Simulation summary

With MACE-MPA-0 (machine-learned potential), we obtain for BaCu2Si (Pmmn) a B0 of 51 GPa.